Computed values

Compound; Space group; Case; Method; Remark; Net magnetic moment [μB/atom]
LaMn2Ni3; P6/mmm, hexagonal; -; WC; -; 1.22
Sr2TiFeO6; Fm-3m, cubic; under uniaxial strain of -1.5% in the [110] direction; SCAN; doubtful: the run may have ended in a false, metastable or unconverged electronic or spin state; 0.20
Ca4MoCr3O12; P1, triclinic; -; DFT (r2SCAN); -; 0.10
NiZnO2; P1, triclinic; -; r²SCAN+rVV10; -; 0.00
barium manganite; P63mc, hexagonal; +1.5% isotropic strain within the (0001) plane; PBEsol+U; -; 0.60
ScNi4Zn8; I4/mmm, tetragonal; -; DFT (PBE); -; 0.00
Co2Nb2O7; C2/c, monoclinic; -; PBE+U; -; 0.00
CuMnO2; P-1; +3% biaxial strain in the (001) plane; DFT (PBEsol); -; 0.00